formula  space group  case  method  result
rhombohedral Ca3CdCrO6  #167  -  r2SCAN  net magnetic moment μ 0.00 Bohr magnetons per atom
rhombohedral Pd3Au3Sn2  #160  in the unit cell of Pd3Cu3Sn2  PBE  DOS within ~0.2 eV of EF 0.352 states/eV per atom